Computed values

r2SCAN predicts that CrRhIr₃ [Cm, No. 8] has a density of states at the Fermi energy of 0.83 per eV per atom.